At the BEEF-vdW level, Cu4SnGeTe6 (space group Cm) (-1% uniaxial strain along [010]) shows an electronic DOS in a window of about ±0.4 eV centered on the Fermi energy of 0.225 states/eV per atom.

At the HSE06 level, ZrPo (space group P63/mmc) (+1% uniaxial strain along [1-100]) shows a calculated bandgap of 0.00 eV.

At the r2SCAN+rVV10 level, MgTiO3 (space group P4mm) (remark: doubtful) shows a directional harmonic mean hole mass ⟨1/m_h*⟩⁻¹ of 1.399 m₀.

According to LDA, Sc3Co2Al4 (space group P-6) (no spin) has an electronic DOS in a window of about ±0.2 eV centered on the Fermi energy of 0.704 states/eV per atom.

At the LAK level, In2Ga5P7 (space group R3m) shows a calculated bandgap of 1.69 eV.

According to PBEsol, HfTa2AlC4 (space group P1) (P1 order with 58% unlike pairs) has a ΔH_f of -0.49 eV atom⁻¹.

At the PET-OMAD-S (machine-learned potential) level, Sr2IrPt3Al4 (space group P-4m2) shows a B_0 of 105 GPa.

At the r2SCAN level, Ir3TiAl4 (space group P2/m) shows an optical reflectance for 589 nm light of 55.75 %, an index of refraction n for 589 nm light of 3.970, a 589 nm extinction coefficient of 3.345, an index of refraction n for 193 nm light of 1.994 and a 193 nm extinction coefficient of 1.991.

According to HSE06, SnSSe (space group P63mc) (+1% biaxial strain in the (0001) plane) has a calculated lowest direct band-gap energy E_dir of 1.752 eV.

According to TASK, AlO (space group Imm2) (-2% biaxial strain in the (010) plane) has a directional harmonic mean hole mass ⟨1/m_h*⟩⁻¹ of 1.075 m₀.

At the PBEsol level, In3Lu4Ga (space group P4/mmm) shows an electronic DOS in a window of about ±0.2 eV centered on the Fermi energy of 0.707 states/eV per atom.

According to rev-vdW-DF2, Hf2Zr2S5Se3 (space group Pm) has a ΔH_f of -1.58 eV atom⁻¹.